compound  space group  theory  E$_{vac}$ − E$_F$ [eV]
Mn$_2$CoGe (100)  I$\bar{4}$m2  r2SCAN  4.40